W2Re2SSe7 [No. 156], lattice parameters set to W2Sn2SSe7 values by rev-vdW-DF2 → electronic density of states near the Fermi level (within about 0.4 eV) 0.375 states/eV per atom
HfSSe [No. 11], -1.6% [001] uniaxial strain by PBE+D3(BJ) (remark: without LO-TO splitting) → highest Γ-point phonon frequency 315 cm-1
TlCu7O4 [No. 12] by PBE+D4 → computed electronic band gap 0.56 eV
SnGeO4 [I-4m2] by MACE-MPA-0 (machine-learned potential) → G_Hill 61.83 GPa, modulus of elasticity (Hill average) 162.8 GPa, elastic constant C11 268.3 GPa, elastic constant C12 76.23 GPa, elastic constant C13 112.0 GPa, elastic constant C33 199.1 GPa